With r2SCAN meta-GGA, we obtain for the Σ59 (553)[1-10] symmetric tilt grain boundary in rock-salt TiN (remark: not checked against measurements) a grain boundary energy of 2.478 J m-2 and a Vxs/A of 0.52 angstrom.

With r2SCAN meta-GGA, we obtain for the (606̄1) TB in TaN (WC structure) (remark: not checked against measurements; a lower structure may exist) a grain boundary energy of 2.436 J m-2 and a Vxs/A of 0.46 angstrom.